Calculated properties

Task: estimate the RPBE ΔSCF on r²SCAN+rVV10 geometries result for a surface Ta atom (bonded to H and 10 Ta, and to Si of the adsorbate; level with the adsorbate-free surface's top heavy atom) beside reacted SiHCl3 (split into ClSi (on Ta), H (on Ta) and 2 × Cl (on Ta)) on bare Ta(110) surface (coverage 0.81 per nm²) (remark: its lab check passed, but had no case like this; other products may be lower).
Answer: binding energy of the Ta 4f7/2 photoemission line (zero at the Fermi level, calibrated using one measured line) 21.79 eV and ΔBE(Ta 4f7/2) vs. the substrate peak 0.22 eV